Crystal; Symmetry; Theory; Result
YInSe3; R3m; derived from perturbation theory for the dielectric response (r2SCAN); "maximum principal refractive index n_max 2.63; average Born effective charge of In 2.83 e"
Cu7Ag; Fm-3m; isotropic Eliashberg theory in r2SCAN; superconducting critical temperature Tc from the isotropic Eliashberg equations 0.0 K
(001) Zr8O3N2 surface; C2/m; r²SCAN; work function 3.76 eV
LuAuO2; R-3m; r²SCAN; "crystallographic density Dx 10.74 g cm⁻³; E_hull (compound itself excluded from the hull) 58 meV per atom; E_coh per atom 5.78 eV per atom"